BaSnTe2 (space group R-3m) was studied in HSE, where its E_f equals -1.1 eV/atom.
Within GGA-PBEsol, AgInBr₂I₂ (space group P1, No. 1) is found to have an orientationally averaged electronic relative permittivity ε_r,∞ of 4.233 and a directionally averaged long-wavelength refractive index of 2.057.
PtPdCd (space group C2/m, No. 12) (in the unit cell of PtPdIn) was studied in GGA-PBEsol, where its min. optical phonon freq. at Γ (imag. as negative) equals 84.62 cm^-1.
CoCu₂In₂ (space group P3m1, No. 156) was studied in PET-OMat-S (machine-learned potential), where its min. optical phonon freq. at Γ (imag. as negative) equals 99.40 cm^-1.
BaLaS2F (space group P4/nmm) (+1% biaxial strain in the (100) plane) was studied in revPBE0, where its calculated energy gap equals 2.2 eV.
Within r²SCAN, Al₂AsSb (space group R3m, No. 160) (+1% uniaxial strain parallel to [112̄0]) is found to have a cell parameter a of 4.193 angstrom, a cell length c of 20.56 angstrom, a density ρ of 3.963 g/cc, an average nearest-neighbor distance of 2.519 angstrom, a minimum first-shell distance around As of 2.465 angstrom and a first-shell As bond distance (max.) of 2.542 angstrom.
Within PET-OMat-S+D3(BJ) (machine-learned potential), HgZn₄Se₂Te₃ (space group R3m, No. 160) (+2.4% [112̄0] uniaxial strain, lateral dimensions fixed) (remark: without LO-TO splitting) is found to have a highest phonon wavenumber at q = 0 (without LO–TO splitting) of 211 cm^-1.
LaCoPoO₆ (space group P312, No. 149) was studied in WC, where its calculated energy gap equals 0.8 eV.
Pb3SnO6 (space group R-3) (at 3 GPa) was studied in GGA-PBEsol, where its min. optical phonon freq. at Γ (imag. as negative) equals 63.82 cm^-1.
anti-ThCr2Si2-type La₂BiO₂ ((001) biaxial strain, ε_∥ = +1.6%, ε_⊥ = 0) was studied in WC, where its density of electronic states g(E) within roughly 0.2 eV on either side of the Fermi level equals 0.169 states/eV per atom.
Within HSE, MgCO3 (space group P321) (-2% uniaxial strain along [0001]) is found to have a calculated E_g (direct) of 7.152 eV.
Within OFR2, TiSi₃C₄ (space group R3m, No. 160) is found to have an E_f of -0.2 eV/atom.
Sn4C3Ge (space group I-42m) was studied in GGA-PBEsol, where its E_f equals 0.7 eV/atom.
Within GGA-PBEsol, YTi₂Al₆ (space group P6/mmm, No. 191) is found to have a density of electronic states g(E) within roughly 0.2 eV on either side of the Fermi level of 0.523 states/eV per atom, a polycrystalline shear modulus in the Voigt-Reuss-Hill approximation of 66.09 GPa, a Young's modulus E in the Hill approximation of 162.2 GPa, an elastic constant C11 of 193.8 GPa, an elastic constant C12 of 65.53 GPa and an elastic constant C13 of 57.71 GPa.
La2SrSnO6 (space group R-3) was studied in PET-OMAD-S (machine-learned potential), where its elastic constant C44 equals 34.47 GPa, its isotropic Poisson ratio (VRH) equals 0.269, its aggregate compressional wave velocity V_P equals 4.388 km s⁻¹, its speed of sound (shear waves, polycrystal) equals 2.466 km s⁻¹ and its Debye temperature Θ_D from the average sound velocity equals 323.5 K.
Within HSE, HfZrPd₂ (space group Pmmm, No. 47) (in the unit cell of HfZrAu₂) is found to have a calculated energy gap of 0.0 eV.
Within GGA-PBEsol, Gd2BiO2 (space group I4/mmm) (+1% biaxial strain in the (001) plane) is found to have a min. optical phonon freq. at Γ (imag. as negative) of 55.35 cm^-1.
TaNbV₂C₂ (space group P3m1, No. 156) was studied in r²SCAN, where its room-temperature resistivity equals 26 μΩ-cm.
Na4ZnAs2 (space group R-3m) (-1.6% biaxial strain in the (0001) plane) was studied in HSE, where its (0001) out-of-plane strain equals 0.488 %.
Within r²SCAN, Mg₂Zn₃Te₅ (space group I4̄m2, No. 119) (+0.75% uniaxial strain parallel to [110]) is found to have a calculated energy gap of 2.0 eV.
calcium orthosilicate (space group Pbam, No. 55) was studied in HSE, where its calculated E_g (direct) equals 5.253 eV.
Sr4N2HCl (space group R-3m) was studied in optB86b-vdW, where its calculated energy gap equals 1.9 eV.
Within GGA-PBEsol, barium disulfide (space group I4/mcm, No. 140) is found to have an E_f of -1.5 eV/atom.
Within DD-r²SCANH, alpha-beryllium monoxide (+2% uniaxial strain parallel to [112̄0]) is found to have a calculated E_g (direct) of 11.31 eV. Experimentally, unstrained BeO (P63mc) has a band gap of 10.6 eV.